Task: estimate the DFT-HSE06 result for CZTS (I-4).
Answer: energy of the cheapest swap of two unlike atoms 0.28 eV